| compound | space group | system | method | density of states within about 0.2 eV of the Fermi energy [states/eV per atom] |
|---|---|---|---|---|
| ScNi2P2 | I4/mmm | (100) surface, 7.4 Å film | r²SCAN+rVV10 | 0.487 |